First-principles data

Within DFT (r2SCAN), Ni3Ir [C2/m, #12] is found to have an EFG tensor eigenvalue V_zz for Ir of -3.52 ×10²¹ V/m², an EFG asymmetry parameter η at the Ir site of 0.67, an Ir quadrupolar coupling magnitude of 69.5 MHz and a highest Ir NQR frequency of 37.3 MHz. Zr3IrAu2Zn3 [P-62m, #189] was studied in DFT (r2SCAN), where its EFG asymmetry parameter η at the Zr site equals 0.40, its EFG tensor eigenvalue V_zz for Ir equals 36.8 ×10²¹ V/m² and its EFG asymmetry parameter η at the Ir site equals 0.00.